Crystal  Case  Functional  Remark  Result
Ru thermal ALD on Ru(10-15) with Ru(acac)2(CO)2 as precursor and O3 as co-reactant  doses: 10 Pa for 2 s then 100 Pa for 10 s, with 5 s purges, acac: acetylacetonate  a mean-field microkinetic model on rev-vdW-DF2 (worse than guessing on published processes)  this model missed its lab check; every site acts as a step edge in the model; the precursor already loosens a ligand as it lands; the model has no sink for the precursor's carbon, so any that stays limits growth; saturation is unsure, as dense layers rebuild the surface; rests on which adsorbates are assumed to crowd each other; the precursor may go on decomposing, so the real window may end far lower; the film may be impure; near this end, a gap in growth may be false, as a full layer can jam in the model  T_low of the atomic layer deposition window, scanned from 50 to 400 °C 200 °C
Ir(C2H4)2Cp/O2 thermal ALD process for Ir on Ir(211)  doses: 10 Pa for 2 s then 100 Pa for 10 s, with 5 s purges  a mean-field microkinetic model on rev-vdW-DF2 (worse than guessing on published processes)  this model missed its lab check; every site acts as a step edge in the model; the precursor already loosens a ligand as it lands; the model has no sink for the precursor's carbon, so any that stays limits growth; rests on which adsorbates are assumed to crowd each other; the precursor may go on decomposing, so the real window may end far lower; the film may be impure  T_low of the atomic layer deposition window, scanned from 50 to 400 °C 275 °C
thermal ALD of Rh on Rh(111) using Rh(CH2CHCH2)(CO)2 and O2  doses: 10 Pa for 2 s then 100 Pa for 10 s, with 5 s purges  a mean-field microkinetic model on rev-vdW-DF2 (worse than guessing on published processes)  this model missed its lab check; the model has no sink for the precursor's carbon, so any that stays limits growth; rests on which adsorbates are assumed to crowd each other; the precursor may go on decomposing, so the real window may end far lower; the film may be impure  T_low of the atomic layer deposition window, scanned from 50 to 400 °C 175 °C
thermal ALD of Mo on Mo(110) from MoF6, then B2H6  doses: 10 Pa for 2 s then 100 Pa for 10 s, with 5 s purges  a mean-field microkinetic model on optB88-vdW//rev-vdW-DF2 (worse than guessing on published processes)  this model missed its lab check; the window has gaps  T_low of the atomic layer deposition window, scanned from 50 to 400 °C 100 °C; atomic layer deposition window, upper temperature (scanned 50–400 °C) 400 °C